freestanding (111)-oriented ZrO<sub>2</sub> thin film 6 cation layers thick, cut from the ferroelectric orthorhombic Pca2_1 phase, P along c, +P face capped with 1 OH⁻ and −P face with 1 H⁺, 2 Al substituting Zr plus 1 O vacancy per 46 Å² cell, dopants in the top cation layer of the −P face by PBEsol on r²SCAN+rVV10 geometries (remark: the same calculation in r2SCAN+rVV10 missed its lab check; includes a lasting rearrangement of the host) -> energy of segregation from the centre of the film (negative if exothermic) -0.527 eV per Al
isolated P adatom on Rh(111) by r²SCAN+rVV10 (remark: not checked against measurements; the slab's magnetism may be an artefact) -> E<sub>ad</sub>, free-atom reference (negative for exothermic adsorption) -5.747 eV
wurtzite aluminium nitride, Zn<sub>Al</sub>–Y<sub>Al</sub> center, charge 0, spin 1/2, about Cs symmetry, nucleus: Zn with 4 N at 1.97 to 2.07 Å, part of the defect, 2.07 Å from the atom with the most spin by PBEsol on HSE06 geometries -> C<sub>Q</sub>(⁶⁷Zn) 25.0 MHz, net spin within the atom's Voronoi cell 0.053 electrons
a-SiO<sub>2</sub> with 4.1 surface OH sites per nm², band of the Hf-O stretch of OH bonded to Hf (the lower in wavenumber of 2 such; one mode per cell) at the reacting site before the step O-H* + O-Hf(OH)3* → (O)2Hf(OH)2* + H2O (earlier: HfCl4 binds at O-H and loses Cl as HCl, then H2O replaces the grafted group's Cl with OH, releasing HCl (three times)), cell area 1.5 nm² by r²SCAN+rVV10 (remark: not checked against measurements; one small patch, and a learned potential made the glass) -> infrared intensity per cell for polarization perpendicular to the surface 10 km/mol